[PBEsol] Ti6PtAl [Pm-3] (remark: doubtful): electron-phonon coupling constant λ = 0.842, electrons' mean free path at 300 K = 1.314 nm